{"compound": "a-InGaZnO4 model prepared by cooling at 3 K/ps", "system": "O atom (neighbours Ga at 1.79 Å (which has 3 O), In at 2.11 Å (5 O), In at 2.29 Å (5 O); 2.33 Å from the defect) at an O vacancy holding one H (charge +1; as H on metal; the missing O was bonded to 2 In, 1 Ga and 1 Zn; nearest metals Ga at 1.6 Å, Zn at 2.0 Å, In at 2.2 Å, In at 2.6 Å and Zn at 3.3 Å)", "method": "DFT (r2SCAN)", "remark": "such values missed their lab check; a learned potential made the glass; the sign means little, as η is near 1", "¹⁷O quadrupole coupling constant (C_Q) [MHz]": -4.10, "EFG asymmetry parameter η": 0.97}
{"compound": "amorphous In-Zn oxide (In:Zn = 2:1)", "system": "O atom (bonded to 3 In; 2.81 Å from the defect) at interstitial H (charge -1; as H on metal; nearest metals In at 1.8 Å, In at 1.9 Å, Zn at 2.9 Å, In at 3.0 Å and Zn at 3.4 Å)", "method": "DFT (r2SCAN)", "remark": "such values missed their lab check; a learned potential made the glass; usually not the lowest form at this charge", "¹⁷O quadrupole coupling constant (C_Q) [MHz]": 5.30, "EFG asymmetry parameter η": 0.47}
{"compound": "amorphous indium gallium zinc oxide with an atomic ratio of In:Ga:Zn = 1:1:2", "system": "O atom (bonded to 1 In and 2 Ga at 1.86 to 2.20 Å), pristine, quenched model 2", "method": "LAK on r²SCAN geometries", "remark": "such values missed their lab check; a learned potential made the glass", "¹⁷O quadrupole coupling constant (C_Q) [MHz]": 3.82}
{"compound": "amorphous indium gallium zinc oxide with an atomic ratio of In:Ga:Zn = 3:1:1", "system": "O atom (bonded to 2 In and 1 Ga; 2.56 Å from the defect) at an O vacancy holding one H (charge -1; as H on metal; the missing O was bonded to 3 In; nearest metals In at 1.8 Å, In at 1.9 Å, In at 2.1 Å, Ga at 3.5 Å and In at 3.7 Å)", "method": "DFT (r2SCAN)", "remark": "such values missed their lab check; a learned potential made the glass; it may ionize in a larger cell; metals trap two of the electrons, and in HSE06 such forms are almost never as stable as charge +1", "¹⁷O quadrupole coupling constant (C_Q) [MHz]": 5.31, "EFG asymmetry parameter η": 0.64}